Na2MgBr2Cl2 (Pbam), (101) surface / r2SCAN+rVV10 / surface energy per unit area: 0.27 J/m^2
Cd2SnSiAs4 (I-4), (114) surface / r2SCAN+rVV10 / surface energy per unit area: 0.80 J/m^2
stannite Cu2CdGeTe4, (102) surface / r2SCAN+rVV10 / surface energy per unit area: 0.50 J/m^2
CuInSnS4 (P4_122), (101) surface / r2SCAN+rVV10 (remark: may be polar) / surface energy per unit area: 0.69 J/m^2
Pd4Cu3 (C2/m), (101) surface / r2SCAN meta-GGA / surface energy per unit area: 1.64 J/m^2
LiNi3AlO5 (Cm), (20-3) surface / r2SCAN+U / surface energy per unit area: 1.16 J/m^2
Hf3Co2Au3 (P-62m), (0001) surface / r2SCAN meta-GGA / surface energy per unit area: 1.92 J/m^2
Ho2RuIr3 (P6_3/mmc), (20-21) surface / r2SCAN meta-GGA / surface energy per unit area: 2.26 J/m^2